[DFT-r2SCAN] a-Al2O3/a-SiO2 interface with a nearby oxygen vacancy, layer: amorphous SiO2, distance from interface 2: 3.0 Å, bonded atoms: 2 Si, Fermi level: VBM of a-Al2O3, reference: O2 molecules (remark: one site in one model; not converged with the cell's size; not checked against measurements): E^f (q = +2) = 2.89 eV